Simulation summary

We ran r2SCAN on monoclinic LaZn3Ga3 [P2_1/m] and found that its Drude plasma frequency is 3.85 eV, its root mean square (RMS) electron velocity on the Fermi surface is 6.26 ×10⁵ m/s, its ρ0 × λ is 22.2 ×10⁻¹⁶ Ω m², its minimum unscreened plasma frequency is 3.11 eV, its maximum plasma frequency is 4.31 eV and its product of bulk resistivity and mean free path (ρ0λ) along the optimal axis is 18.6 ×10⁻¹⁶ Ω m².

When Pd5Zn [C2/m] is calculated with r2SCAN, the Drude plasma frequency is 5.09 eV, the root mean square (RMS) electron velocity on the Fermi surface is 3.40 ×10⁵ m/s, the ρ0 × λ is 8.08 ×10⁻¹⁶ Ω m², the minimum unscreened plasma frequency is 4.06 eV, the maximum plasma frequency is 5.81 eV and the product of bulk resistivity and mean free path (ρ0λ) along the optimal axis is 6.24 ×10⁻¹⁶ Ω m².

We ran r2SCAN on orthorhombic Lu3Os [Pnma] and found that its Drude plasma frequency is 2.01 eV, its root mean square (RMS) electron velocity on the Fermi surface is 2.59 ×10⁵ m/s, its ρ0 × λ is 34.5 ×10⁻¹⁶ Ω m², its minimum unscreened plasma frequency is 1.89 eV, its maximum plasma frequency is 2.19 eV and its product of bulk resistivity and mean free path (ρ0λ) along the optimal axis is 29.6 ×10⁻¹⁶ Ω m².

When monoclinic CaEu2SbO6 [P2_1/c] is calculated with r2SCAN, the Drude plasma frequency is 0.26 eV, the root mean square (RMS) electron velocity on the Fermi surface is 0.16 ×10⁵ m/s, the ρ0 × λ is 119 ×10⁻¹⁶ Ω m², the minimum unscreened plasma frequency is 0.10 eV, the maximum plasma frequency is 0.40 eV and the product of bulk resistivity and mean free path (ρ0λ) along the optimal axis is 57.7 ×10⁻¹⁶ Ω m².

When hexagonal Mn4ZnSiC2 [P-6m2] is calculated with r2SCAN, the Drude plasma frequency is 1.25 eV, the root mean square (RMS) electron velocity on the Fermi surface is 2.64 ×10⁵ m/s, the ρ0 × λ is 91.1 ×10⁻¹⁶ Ω m², the minimum unscreened plasma frequency is 1.23 eV, the maximum plasma frequency is 1.26 eV and the product of bulk resistivity and mean free path (ρ0λ) along the optimal axis is 80.8 ×10⁻¹⁶ Ω m².

When BaHfIr [P4/nmm] is calculated with r2SCAN, the Drude plasma frequency is 2.49 eV, the root mean square (RMS) electron velocity on the Fermi surface is 3.19 ×10⁵ m/s, the ρ0 × λ is 26.5 ×10⁻¹⁶ Ω m², the minimum unscreened plasma frequency is 1.37 eV, the maximum plasma frequency is 2.90 eV and the product of bulk resistivity and mean free path (ρ0λ) along the optimal axis is 19.5 ×10⁻¹⁶ Ω m².

We ran r2SCAN+rVV10 on PaSe2S [P21/m] and found that its Drude plasma frequency is 2.75 eV, its root mean square (RMS) electron velocity on the Fermi surface is 3.69 ×10⁵ m/s, its ρ0 × λ is 34.0 ×10⁻¹⁶ Ω m², its minimum unscreened plasma frequency is 0.18 eV, its maximum plasma frequency is 4.64 eV and its product of bulk resistivity and mean free path (ρ0λ) along the optimal axis is 13.8 ×10⁻¹⁶ Ω m².

We ran r2SCAN on orthorhombic Co3Ga [Immm] and found that its Drude plasma frequency is 6.48 eV, its root mean square (RMS) electron velocity on the Fermi surface is 5.60 ×10⁵ m/s, its ρ0 × λ is 8.26 ×10⁻¹⁶ Ω m², its minimum unscreened plasma frequency is 6.10 eV, its maximum plasma frequency is 6.69 eV and its product of bulk resistivity and mean free path (ρ0λ) along the optimal axis is 7.21 ×10⁻¹⁶ Ω m².